- gaseous Nb(NEt2)2, name: bis(diethylamido)niobium: binary-encounter-Bethe (BEB) theory on G0W0 levels//ωB97X-D3(BJ) (remark: not checked against measurements) total electron-impact ionization cross section at 50 eV 35.6 Å², total electron-impact ionization cross section at 70 eV 36.9 Å², total electron-impact ionization cross section at 100 eV 35.4 Å², total electron-impact ionization cross section at 200 eV 27.6 Å², total electron-impact ionization cross section at 500 eV 16.0 Å², total electron-impact ionization cross section at 1000 eV 9.65 Å²
- rhombohedral BaTiO3 (space group R3m), P on O's site: r2SCAN with HSE06 band edges (remark: this method missed its lab check on levels) zero phonon line (hole capture at charge -1) 2.59 eV, relaxation energy (hole capture at charge -1) 0.75 eV, mean phonon energy (hole capture at charge -1) 62 meV, lower bound on the Huang Rhys factor (hole capture at charge -1) 12.2, classical barrier to nonradiative capture (hole capture at charge -1) 1.11 eV, emission width at 300 K (hole capture at charge -1) 0.56 eV
- tetragonal SrTiO3 (space group I4/mcm), Ag on Ti's site, charge -3, atom: Sr with 12 O at 2.55 to 3.04 Å, 3.3 Å from the defect: r2SCAN ΔSCF (remark: such values missed their lab check, which had only other elements) core-level Sr 3d binding-energy shift (relative to the perfect crystal) 0.13 eV, initial-state part of the Sr 3d shift (relative to the perfect crystal) 0.15 eV, final-state (screening) part of the Sr 3d shift (relative to the perfect crystal) -0.02 eV
- pristine (0001) facet of Ru, ordered monolayer of the carboxylic acid C12H22O2 (R-COOH → RCOO* + ½ H2, R = undec-10-enyl), coverage 5.29 molecules nm⁻², 1 per surface cell: BEEF-vdW on rev-vdW-DF2 geometries (remark: this kind of calculation missed its lab check; such changes were mostly too negative) change in work function on coating -1.32 eV
- Ge-Ge bond oxidation of GeH(GeH3)2-GeH3 (germanium cluster model) by H2O2 with F⁻ in aqueous solution, microsolvated by 3 additional waters, 1 M etchant with its components preassociated, oxidation in a single step: ωB97M-V/SMD//B3LYP-D4 (remark: this method missed its lab check; ωB97M-V's barriers for Ge and SiGe are far above those from measured etch rates) Gibbs energy barrier at 25 °C (largest rise from the reactants or any minimum reached first) 164.1 kJ/mol, log10 of the Eyring rate per bond in s⁻¹ (25 °C, 1 mol/L of preassociated etchant) -16.0
- pristine Mo(110) slab, band of the symmetric C-H stretch of CH3 bonded to N (one mode per cell) at the reacting site after the step NMe2* → NMe* + CH3* (earlier: NMe2 is adsorbed alone), lateral cell size 1.1 nm²: DFT (PBEsol) (remark: such values missed their lab check in r2SCAN+rVV10; the product may have lower forms) harmonic wavenumber 2903 cm-1
- an As dangling bond (backed by one As, one Ga and one In) with added NH2 near the interface of Al2O3 on As-terminated In0.5Ga0.5As(001), 1.3 Å into the In0.5Ga0.5As from interface 2, the lower As-terminated (001) face of In0.5Ga0.5As against Al2O3: HISS (remark: one site in one model; a metastable level in HSE06; a lower structure may be missing; the passivant also bonds to other atoms; the defect moves or rebonds away from this site; its depth differs with its charge; the same calculation in HSE06 missed its lab check) transition level above valence band of In0.5Ga0.5As (-1/-2) 0.81 eV
- amorphous Al2O3 on bixbyite In2O3(001), O atom (bonded to 1 W at 1.76 Å and 1 In at 2.25 Å with an angle of 146°; bonded to the added W; 0.6 Å into the bixbyite In2O3 from the interface) at W on In's site with added H (charge +4; at the interface) in a stack: r2SCAN ΔSCF on HSE06 geometries (remark: atoms' shifts narrowly missed their lab check; one small model of the interface; includes a wider rearrangement of the stack; a final state kept from drawing electrons into an empty level) core-level O 1s binding-energy shift (relative to the mean line inside the bixbyite In2O3 without the defect) 2.54 eV
- amorphous In-Zn mixed oxide with a molar In-to-Zn ratio of 1:2, In atom (bonded to 6 O; 3.84 Å from the defect) at an O vacancy (charge 0; the missing O was bonded to 2 In and 1 Zn; nearest metals In at 1.6 Å, Zn at 1.6 Å, In at 2.1 Å, Zn at 2.9 Å and Zn at 3.2 Å): r2SCAN meta-GGA (remark: such values missed their lab check, which had only other elements; a learned potential made the glass; the sign means little, as η is near 1) quadrupole coupling C_Q of ¹¹⁵In 176 MHz, field-gradient asymmetry η 0.95
- complexation of aqueous RuO(OH)4 by C4H6O6 to form RuO2(C4H4O6)(H2O) plus 2 H2O, ligand, in any protonation state: L-tartrate: LC-ωPBE-D3(BJ)/SMD//B3LYP-D4 with no outer waters (remark: not checked against measurements, and ωB97M-V/SMD's mean absolute error on binding constants is 9.3 log units) log10 of the equilibrium constant at 25 °C 3.4
- amorphous Si3N4 slab bearing 4.3 NH2 and 4.3 NH per square nanometer of surface, etch step (*N)Si(OH)3 + H2O(g) + H2O(g) → *NH + H2O(g) + Si(OH)4(g) (H2O breaking the last Si-N back bond, with a second H2O as the proton's relay; once the site has reacted with 2 H2O), Si site, reactant r(Si-O) = 1.63, 1.64, 1.64 Å and r(Si-N) = 1.71 Å, rupture of the 1.71 Å bond, A_cell = 1.16 nm²: HSE06-D3(BJ)//r2SCAN+rVV10 (remark: not checked against measurements; one patch of a glass that a learned potential made; one site of one small amorphous model; the surface is metastable, as it has a lower form) co-adsorption energy of both molecules before reaction (negative if bound) -1.20 eV
- an extra Ca atom in amorphous Si2N2O, charge +2, Fermi level at mid-gap, mean over cells' lowest sites: PBEsol on r2SCAN geometries (remark: not checked against measurements; a learned potential made the glass; the guest binds to a flaw of the glass in some cells) solution energy (against bulk Ca) -1.71 eV, solution energy (against a free Ca atom) -3.82 eV
- interstitial oxygen near the interface between amorphous HfO2 and monolayer WS2, distance to interface 2 = 3.7 Å, in a-HfO2, CN(Hf) = 2 at q = 0, CN(Hf) = 4 at q = -2: r2SCAN+rVV10 (remark: one site in one model; one charge is only metastable; includes a wider rearrangement of the stack; its depth differs with its charge; the same calculation in HSE06 missed its lab check) transition level above valence band of monolayer WS2 (-1/-2) -0.11 eV
- amorphous In-Ga-Zn oxide (In:Ga:Zn = 1:3:6), O atom (bonded to 1 Ga and 2 Zn; 3.81 Å from the defect) at an O vacancy holding one H (charge +1; as H on metal; the missing O was bonded to 2 Ga and 2 Zn; nearest metals Zn at 1.8 Å, Ga at 1.9 Å, Ga at 2.4 Å, Zn at 2.4 Å and Ga at 3.5 Å): r2SCAN meta-GGA (remark: not checked against measurements; a learned potential made the glass; without the cell's charged background, about 0.2 eV higher per unit of positive charge; with the core hole its sign may differ) initial-state O 1s binding-energy shift (relative to its element's mean in the defect-free film) -0.52 eV, initial-state O 1s binding-energy shift (relative to the same atom without the defect) 0.01 eV
- Mo substitutionals on Si sites at the (131) TB in C54 TiSi2, 2.74 solute atoms per nm², with a the shortest axis and c the longest: PBEsol + Landauer transport (remark: the same calculation in r2SCAN missed its lab check on pure metals' clean boundaries; may not be converged) specific resistance added to the clean boundary's 0.38 fΩ m², specific resistance 2.30 fΩ m², mean electron reflection probability 58.9 %, Landauer conductance per area 0.2561 ×10¹⁵ S/m²
- tetragonal (P42/nmc) Hf0.5Zr0.5O2 with Sn on 6.25% of the cation sites, clamped to the polar phase's (111) plane at +2% biaxial strain, in its own lowest orientation, one quasi-random Hf15Zr15Sn2O64 cell: r2SCAN+rVV10 (remark: the tetragonal cell is distorted, and is tetragonal only on average) effective coordination number of Sn 5.7, mean bond length of Sn 2.056 Å, effective coordination number of Hf 6.2, mean bond length of Hf 2.113 Å, effective coordination number of Zr 6.6, mean bond length of Zr 2.155 Å
- hexagonal MoS2 (2H, P63/mmc) with 12.5% Ti occupancy of the Mo site (2.3×10²¹ Ti atoms/cm³), bulk layered material, ordered neutral dopants, lattice constants fixed at pristine r2SCAN+rVV10 values, SOC neglected: LAK on r2SCAN+rVV10 geometries (remark: not checked against measurements) shift of the valence band edge on doping (aligned at the host's cores) 0.451 eV, spectral weight kept by the valence band edge 78 %, share of the valence band edge on Ti 14 %, shift of the conduction band edge on doping (aligned at the host's cores) 0.147 eV, spectral weight kept by the conduction band edge 90 %, share of the conduction band edge on Ti 1.6 %
- reaction SiH3N(CH3)2* → SiH2N(CH3)2* + H* on Ru/Si-terminated CsCl-type RuSi(110) precovered with 12.3 F per nm², simulation cell of 0.97 nm² in the surface plane: harmonic transition-state theory on optB88-vdW//rev-vdW-DF2 (remark: the same calculation in rev-vdW-DF2 missed its lab check on clean surfaces' barriers; the surface itself rearranges; the layer rearranges into a lower form than its reference; an adsorbed state may be short-lived; it may split as it lands; the layer has a lower arrangement that the search missed; counts from the reactant's rearranged layer; may include a further rebuilding of the surface; may be too fast, as any rise to the separated fragments isn't counted) log10 of the forward rate constant in s⁻¹ (200 °C) 8.3, log10 of the forward rate constant in s⁻¹ (300 °C) 9.2, log10 of the forward rate constant in s⁻¹ (400 °C) 9.8
- InAlP2 (space group P-4m2), Bi_P defect: HSE06 hybrid DFT (remark: not converged with the cell's size) emission width at 300 K (electron capture at charge +1) 0.28 eV
- 4H-SiC (space group P63mc), Mn on C's site, 4H polytype, quasi-cubic (k) C site, charge +1, 2 unpaired electrons, Mn relaxed off the site, like an interstitial beside a vacancy, no free-carrier scattering, 1e20 defects/cm³: HSE06 (partly with r2SCAN force constants) + T-matrix and Boltzmann transport (remark: the same calculation in r2SCAN missed its lab check on dopants that give free carriers; the defect's scattering is probably a little low; leaves out scattering by the defect's spin or reorientation; from a small supercell, whose images affect the defect strongly) mean phonon-defect scattering rate from the force-constant change alone (2 THz) 0.44 ns⁻¹, mean phonon-defect scattering rate from the force-constant change alone (3 THz) 2.6 ns⁻¹, mean phonon-defect scattering rate from the force-constant change alone (4 THz) 11 ns⁻¹, mean phonon-defect scattering rate from the force-constant change alone (6 THz) 160 ns⁻¹, mean phonon-defect scattering rate from the force-constant change alone (8 THz) 210 ns⁻¹, mean phonon-defect scattering rate from the force-constant change alone (12 THz) 150 ns⁻¹
- amorphous In-Ga mixed oxide with a molar In-to-Ga ratio of 1:2, O atom (bonded to 1 In and 2 Ga; to 3 Ga without the defect; 3.82 Å from the defect) at an O vacancy (charge +2; the missing O was bonded to 2 Ga; nearest metals Ga at 1.9 Å, Ga at 2.7 Å, Ga at 2.8 Å, In at 2.8 Å and Ga at 3.1 Å): r2SCAN meta-GGA (remark: such values missed their lab check; a learned potential made the glass) quadrupole coupling C_Q of ¹⁷O 3.67 MHz, field-gradient asymmetry η 0.82
- diamond (carbon), Ag_C defect, charge 0, spin 3/2, about Td symmetry, nucleus: C with 4 C at 1.52 to 1.54 Å, 5.06 Å from the atom with the most spin, mean of 12 alike: r2SCAN on HSE06 geometries net spin on the atom (in its Voronoi cell) 0.009 electrons
- B on the Si site near the interface of Si4O5N2 on Si(001), depth in Si = 1.1 Å, relative to interface 1: r2SCAN meta-GGA (remark: one site in one model; a metastable level in HSE06; the same calculation in HSE06 missed its lab check) transition level above valence band of Si (+1/0) 0.51 eV, transition level above valence band of Si (0/-1) 0.23 eV
- niobium (space group Im-3m), F_i defect, most favorable position, F 6-fold coordinated by Nb: r2SCAN meta-GGA (remark: rough, from a coarse k-mesh) relaxation volume 10.2 Å³